amorphous SiOCN network in which 11% of the atoms are hydrogen (simulation cell Si40O40N18C10H14), reaction Si-N + HCl → Si-Cl + H-N of one molecule with one Si-N bond, at one 1.74 Å bond picked as typical, with the attacked Si bonded to 3 O and 1 N, and the leaving N to 1 H and 2 Si at angles of 107° and 139° to the bond by r2SCAN on r2SCAN+rVV10 geometries (remark: barely checked against measurements; the glass is a bond-switching model; probably about 0.2 eV too low, to judge by coupled cluster on molecules; the attacked bond doesn't fully break) -> reaction barrier measured from the free molecule and the empty glass 1.74 eV, Ea (from the molecule's lowest state next to the bond) 1.97 eV
Ni-Al compound NiAl [Pm-3m, #221], Ru substituting for Al at the (110) antiphase boundary, with a shift of 1/2[1-11], after sliding sideways from the ideal structure by r2SCAN -> Bader charge on Ru at the site closest to the fault plane -1.28 e, dNN(Ru), site closest to fault plane 2.511 Å, Bader charge on Ru in the bulk-like region far from the fault -0.87 e, shortest bond length of Ru in the bulk-like region away from the fault 2.561 Å, relaxation volume at a bulk-like site far from the fault plane 1.5 Å³
Si(001)-2x1:H, reaction SiHCl3(g) + H* → SiHCl2* + HCl(g) (exchange with a surface group; the two bonds swap partners) at a surface Si atom, 2.36 nm² cell by transition-state theory on ωB97M-V//r2SCAN+rVV10 (remark: not checked against measurements) -> log10 of the surface reaction rate constant in s⁻¹, starting from the adsorbed state, at 800 °C 3.0, log10 of the surface reaction rate constant in s⁻¹, starting from the adsorbed state, at 1000 °C 4.5
β-Si3N4 [P63/m, #176], As at the N position, 6h N site, neutral, As relaxed off the site by r2SCAN -> shortest As–Si distance among the neighbors of As and of its initial site 2.16 Å, radial force constant for the shortest As–Si contact (counting Si atoms neighbouring As or its unrelaxed site) 17.1 eV/Å², arsenic–silicon separation (2nd–3rd closest Si atoms neighbouring As or its initial position) 2.19 Å, As–Si stretching force constant for the 2nd to 3rd nearest Si atoms among the neighbors of As and of its initial site 15.8 eV/Å²
CuAl2 [I4/mcm], free-standing 0.65 nm diameter [001] nanowire, 11 atoms per repeat, as Al7Cu4 by RPBE on rescaled r2SCAN geometries (remark: this method missed its lab check on elements' work functions; partly reconstructed from the ideal cut) -> work function Φ 3.95 eV
one Mo atom on free-standing monolayer 1H-MoS2 with a 21.8° tilt boundary of pentagons and heptagons, with Mo-Mo bonds by rev-vdW-DF2 on r2SCAN+rVV10 geometries (remark: not checked against measurements; leaving the opening costs more) -> out-of-plane migration barrier through the layer from the landing site 0.53 eV
isolated neutral H–Ba atom pair, lowest electronic state found, classical scattering by the repulsive part of the potential, by centre-of-mass energy by scalar-relativistic ωB97M-V (remark: not checked against measurements) -> diffusion cross-section Q⁽¹⁾ at E = 100 eV 1.41 Å², diffusion cross-section Q⁽¹⁾ at E = 300 eV 0.629 Å², diffusion cross-section Q⁽¹⁾ at E = 1000 eV 0.224 Å², diffusion cross-section Q⁽¹⁾ at E = 3000 eV 0.0729 Å²
wurtzite AlN, Si at the N position, charge +1, spin 1, about Cs symmetry, nucleus: N with 4 Al at 1.86 to 1.89 Å, 3.05 Å from the atom with the most spin by PBEsol on HSE06 geometries -> a_iso(¹⁴N) 3.36 MHz, ¹⁴N anisotropic hyperfine constant b (A∥ = a + 2b) 1.36 MHz, N↑ − N↓ in the atom's Voronoi cell 0.052 electrons
cyclo-C(CHCH)CCHCHCHCH adsorption structure on Mo(321) by RPBE//rev-vdW-DF2 (remark: the same calculation in rev-vdW-DF2 missed its lab check) -> formation energy with CH4(g) and H2(g) as reference states 9.25 eV
gas-phase F⁺ formation via e⁻ + BaF → Ba + F⁺ + 2e⁻ by r2SCAN-D4//ωB97X-D3(BJ) (remark: not checked against measurements) -> thermochemical threshold at 0 K 23.88 eV
non-crystalline In-Zn oxide of metal composition In:Zn = 1:1, In atom (neighbours O at 2.15, 2.19, 2.21, 2.22, 2.36 and 2.40 Å; nearest metal In at 3.22 Å; 3.24 Å from the defect) at interstitial H (charge 0; as H on metal; nearest metals Zn at 1.7 Å, Zn at 1.9 Å, Zn at 2.5 Å, Zn at 3.1 Å and Zn at 3.1 Å) by HSE06 on r2SCAN geometries (remark: a learned potential made the glass; the structure isn't a minimum in HSE06; this method's Ga and In couplings were 30 to 70% too small in two measured radicals; the isotropic part lacks core polarization; this form is never the stable one in HSE06) -> ¹¹⁵In Fermi contact hyperfine coupling -26.9 MHz, weakest principal hyperfine coupling to the indium-115 nucleus -26.3 MHz, principal ¹¹⁵In hyperfine coupling constant of intermediate magnitude -26.7 MHz, largest-magnitude principal value of the ¹¹⁵In hyperfine tensor -27.6 MHz
non-crystalline In–Ga–Zn oxide with [In]:[Ga]:[Zn] = 4:1:1, O atom (bonded to 4 In; 2.92 Å from the defect) at an O vacancy holding one H (charge -1; as H on metal; the missing O was bonded to 1 In and 2 Ga; nearest metals Zn at 1.7 Å, In at 1.8 Å, In at 2.3 Å, In at 2.4 Å and Ga at 3.5 Å) by r2SCAN (remark: such values missed their lab check; a learned potential made the glass; metals trap two of the electrons, and in HSE06 such forms are almost never as stable as charge +1) -> NQCC C_Q for ¹⁷O 2.13 MHz, quadrupolar asymmetry 0.68
amorphous InGaZnO4 (a-InGaZnO4), O atom (bonded to 1 Ga and 3 Zn; 3.02 Å from the defect) at interstitial H (charge -1; as H on metal; nearest metals Zn at 1.6 Å, Ga at 1.8 Å, Ga at 2.7 Å, In at 3.1 Å and Ga at 3.3 Å) by HSE06 on r2SCAN geometries (remark: such values missed their lab check; a learned potential made the glass; usually not the lowest form at this charge) -> NQCC C_Q for ¹⁷O -2.28 MHz
SiGe (F-43m) with Sn on 3.12% of the Ge sites (7.3×10²⁰ cm⁻³), ordered alloy, periodic array of neutral dopants, at the undoped r2SCAN lattice, no spin-orbit coupling by r2SCAN (remark: not checked against measurements) -> shift of the valence band maximum on doping, referenced to the host atomic cores 0.025 eV, unfolded weight at the valence band edge Ev 99 %, percentage contribution of tin to the valence band maximum (VBM) 3.1 %, ΔEC on doping (host-core aligned) 0.002 eV, remaining spectral weight at the bottom of the conduction band 99 %, Sn-projected weight of the conduction-band edge 1.8 %
Cu [Fm-3m, #225], substitutional-interstitial F-O pair (F on the Cu site), 108-site supercell, 3.26 Å apart, sharing 1 host neighbour, O beside 6 Cu by r2SCAN (remark: not checked against measurements; the interaction reaches far, so further shells and periodic images may matter) -> binding energy of the complex (positive if association is favoured) 0.081 eV
interstitially incorporated Al in amorphous Al2SiO5, charge 0, mean over cells' lowest sites by r2SCAN (remark: this method missed its lab check; a learned potential made the glass) -> first-neighbour distance of the Al atom 1.81 Å
non-crystalline In–Ga–Zn oxide with [In]:[Ga]:[Zn] = 1:3:2, In atom (bonded to 4 O; to 5 O without the defect; 2.50 Å from the defect) at an O vacancy (charge 0; the missing O was bonded to 1 In, 1 Ga and 2 Zn; nearest metals Ga at 1.4 Å, Zn at 1.4 Å, In at 2.5 Å, Zn at 2.7 Å and Zn at 3.4 Å) by LAK on r2SCAN geometries (remark: such values missed their lab check, which had only other elements; a learned potential made the glass) -> ¹¹⁵In quadrupolar coupling constant C_Q -220 MHz
tetragonal (P42/nmc) ZrO2 with Sc on 6.25% of the cation sites and Ta on 6.25% of the cation sites, stress-free, one quasi-random Zr28Sc2Ta2O64 cell by r2SCAN+rVV10 (remark: this method missed its lab check) -> average clamped static dielectric constant 52.8, lowest principal clamped static permittivity ε^S 18.7, intermediate principal component of the static permittivity tensor (clamped) 66.2, highest principal component of the static clamped-strain permittivity 73.6
bare MgO(100), ligand transfer O* + SF4 → O-SF3* + F*, which hands F to a top Mg atom (originally bonded to 5 O), 1.41 nm² cell by transition-state theory on r2SCAN+rVV10 (remark: not checked against measurements) -> log10 of the surface reaction rate constant in s⁻¹ at 150 °C, from the adsorbed state 5.9, log10 of the surface reaction rate constant in s⁻¹ at 250 °C, from the adsorbed state 7.2, log10 of the surface reaction rate constant in s⁻¹ at 350 °C, from the adsorbed state 8.2
gaseous Ni(CO), name: carbonylnickel by ωB97M-V//ωB97X-D3(BJ) -> cation relaxation energy (E_relaxed − E_neutral geometry) -0.38 eV, ΔE for anion relaxation from the neutral equilibrium structure -0.02 eV
Pt in place of one Co atom 1.9 Å below the ferromagnetic Co(0001) surface by rev-vdW-DF2 (remark: this method missed its lab check on pure metals) -> substitution energy ΔE_sub (Pt source: solid Pt, Co sink: bulk ferromagnetic Co) 0.07 eV, solute segregation energy (zero at the corresponding site 4.0 Å deep, negative where this site is more stable) 0.15 eV
InCl3 adsorbed on bare C54-TiSi2(001), coverage 0.64 per nm², reacted: split into In (on Si) and 3 × Cl (on Ti), 3 In-Cl bonds opened by optB88-vdW (remark: not checked against measurements; the thin slab distorts; counts from the monomer, though the vapour can be largely dimers; the surface is metastable, as it has a lower form; other products may be lower) -> energy of reactive adsorption from the gas phase, negative for exothermic adsorption -5.33 eV
vacuum-separated ZrO2 (101) slab containing 4 cation planes and constructed from the tetragonal structure (space group P42/nmc), indexed on a 3.6 × 3.6 × 5.2 Å cell, bare by HSE06 on r2SCAN+rVV10 geometries (remark: not checked against measurements) -> surface energy γ (mean of both faces) 1.16 J/m2, energy with respect to the bulk monoclinic (P21/c) phase 505.1 meV per cation, relative energy of the parent bulk polymorph, referenced to bulk monoclinic P21/c 95.3 meV per cation, absolute vacuum-level difference between the two surfaces 0.00 eV
gaseous Mo(C2H4)(CO)5⁺, doublet, cation of: pentacarbonyl(ethylene)molybdenum by ωB97X-D3(BJ) -> stockholder (Hirshfeld) charge on Mo 0.35 e, net charge on the bound ethylene molecule from Hirshfeld population analysis 0.15 e, lowest CO ligand charge (Hirshfeld) 0.05 e, highest q_Hirshfeld among the carbonyl ligands 0.13 e, unpaired spin population on molybdenum from Hirshfeld analysis 0.70, Hirshfeld spin population on the ethylene ligand 0.03
O vacancy in the vicinity of the a-Al2O3/a-HfO2 interface, 0.5 Å into the amorphous Al2O3 from interface 2, at a site bonded to 2 Al + 1 Hf by HSE06 (remark: one site in one model) -> total spin magnetic moment (q = +2) 0.00 μB, shortest Al-Hf distance across the vacancy in charge state +2 3.26 Å
platinum cadmium phosphide Pt5CdP [P4/mmm, #123], r2SCAN structure by r2SCAN + spin-orbit coupling -> ⟨vF⟩ 5.27 ×10⁵ m/s
AlN (wurtzite), Mg content 33.3% and Ta content 16.7% of cation sites, stress-free, one quasi-random Al24Mg16Ta8N48 cell, single domain by PBEsol (remark: not checked against measurements) -> stiffness coefficient C11 265 GPa, stiffness coefficient C12 129 GPa, stiffness coefficient C13 111 GPa, stiffness coefficient C33 111 GPa, stiffness coefficient C44 89 GPa
vapor-phase oxidative addition (OA) step Rh(CH2CHCH2)(CO)2 + NH3 → RhH(CH2CHCH2)(NH2)(CO)2 by ωB97M-V//ωB97X-D3(BJ) -> κ_Eckart (highest TS, 100 °C) 2.1, κ_Eckart (highest TS, 200 °C) 1.6, κ_Eckart (highest TS, 300 °C) 1.4, κ_Eckart (highest TS, 400 °C) 1.2
the aqueous cleavage of the Si-O bond of Si(OH)3-OGa(OH)2(H2O) (a cluster model of a silicate of Ga) by water (helped by H3PO4), 3 further explicit waters, etchant at 1 mol/L, associative path by ωB97M-V/C-PCM//B3LYP-D4 (remark: this method missed its lab check; the change with temperature is unreliable; the metal has fewer neighbors than in many solids, so may react far more easily than its film; the metal may hold too few waters; forms with a further bridge, which can be much lower, were left out) -> log10 of the pseudo-first-order Eyring rate constant per bond in s⁻¹ at 80 °C and 1 mol/L etchant 1.5, log10 of the pseudo-first-order Eyring rate constant per bond in s⁻¹ at 160 °C and 1 mol/L etchant 1.5
MoS2 monolayer with F on 8.6 S sites per nm², reaction S(surface) + 1/2 F2(g) → F(surface) + 1/2 S2(g), 1.40 nm² cell by rev-vdW-DF2//r2SCAN+rVV10 (remark: not checked against measurements; a rebuilt layer, which a real surface needn't reach) -> avg. reaction energy, zero to current coverage -0.34 eV
amorphous HfO2 at zero adsorbate coverage, etch step *OH + *OH → *O + H2O(g) (H2O forming from OH and a neighbouring OH; once the site has reacted with 2 HF), 1.19 nm² cell by ωB97M-V//r2SCAN+rVV10 (remark: not checked against measurements; one patch of a glass that a learned potential made; the initial surface may have a lower form) -> net reaction energy after product desorption 2.15 eV, energy change of the surface reaction up to the adsorbed products, without desorption 1.05 eV
rhombohedral YOF, Ru at the Y position by DD-RSH-CAM (remark: less sure for a partly filled d or f shell; the host's gap may be too wide) -> (0/−1) level relative to the valence band maximum 4.73 eV, (0/−1) level's depth below the conduction band minimum 3.79 eV, (−1/−2) level relative to the valence band maximum 5.92 eV, (−1/−2) level's depth below the conduction band minimum 2.60 eV, (−2/−3) level relative to the valence band maximum 6.88 eV, (−2/−3) level's depth below the conduction band minimum 1.64 eV